First-principles data

Q: What does r²SCAN ΔSCF on HSE06 geometries give for a Si atom (bonded to 2 O at 1.60 to 1.75 Å and 2 N at 1.67 Å; 1.6 Å from the defect's centre; 1.0 Å into the amorphous Si4O5N2 from the interface) at an N vacancy (charge +1; 0.4 Å into the amorphous Si4O5N2 from the interface) in a stack of Si₄O₅N₂/Si(001) interface (remark: atoms' shifts narrowly missed their lab check; one small model of the interface; atoms move off their sites; the frozen core made Si's shifts 12% too large in test molecules; includes this model's interface dipole)?
A: The silicon 2p core-electron binding energy relative to its average inside the Si with the defect absent is 3.84 eV.